According to r²SCAN, V2SiB2 (P63/mmc) has a magnetic moment per atom of 0.38 Bohr magnetons per atom. At the vdW-DF-cx level, TlSbP2Se6 (R3) shows a calculated density of 5.28 g/cm3 and an E_hull (compound itself excluded from the hull) of 37 meV atom⁻¹. At the a fit to the RPA's screening (on r2SCAN's bands) level, Rb2CuInCl6 (Fm-3m) shows a screening wavenumber of 1.20 Å⁻¹. According to r²SCAN, Ti4GaCN2 (P63/mmc) has a ΔE_f of -1.41 eV atom⁻¹. At the r²SCAN level, Sr2CrWO6 (I4/mmm) shows a calculated VBM–CBM gap of 0.00 eV. According to PBEsol+DMFT at 600 K with U = 6.2 eV, paramagnetic, NaMnCl3 (R-3) (u: 6.2, double counting: following, kelvin: 600) has a largest screened local moment along one axis from paramagnetic DMFT of 4.9 μB and a max. local √⟨m_z²⟩ (DMFT) of 4.88 μB. At the r²SCAN level, Ti3Cd (Pm-3m) shows a magnetic moment per atom of 1.01 Bohr magnetons per atom. According to HSE, Rb3LiSn4 (P21) has a calculated direct gap E_g^dir of 1.40 eV. As measured, AgCuS (Cmcm) has a density of 6.194 g/cm³ (stromeyerite, X-ray density). At the r2SCAN+rVV10 level, AgCuS (Cmcm) shows a calculated density of 6.35 g/cm3, an E_hull (compound itself excluded from the hull) of 35 meV atom⁻¹ and a cohesive energy E_c of 3.62 eV atom⁻¹. At the GGA-PBEsol level, ScFe2Si2 (Pbcm) shows a calculated VBM–CBM gap of 0.18 eV. At the r²SCAN level, Fe3CrO6 (R3) (transition: Curie) shows an energy of the disordered local moment (DLM) state above the ordered state of 120 meV per spin, a ratio of spin-disordered to spin-ordered local moment magnitude of 102 % and a pressure difference Δp (magnetically disordered minus ordered) of 2.2 GPa. At the r²SCAN level, Mn2NbN3 (Cc) shows a V/N of 12.8 Å3/atom. According to the Wannier-Mott model (on r2SCAN's masses and permittivity), KNa5O3 (P3m1) has a Wannier–Mott exciton Rydberg energy Ry* of 0.556 eV and a Wannier-Mott exciton radius of 4.4 Å. According to r2SCAN+U+V, K2MgCrF6 (P4/mmm) (element: Cr) has a mean r2SCAN linear-response U of 6.14 eV and a mean extended Hubbard parameter V for metal–ligand pairs (r2SCAN, linear response) of 1.49 eV. At the r²SCAN level, La3NiSb5 (P63/mcm) shows a ΔE_f of -0.92 eV atom⁻¹. According to GGA-PBE, YbTe (P63/mmc) has a magnetic moment per atom of 0.00 Bohr magnetons per atom.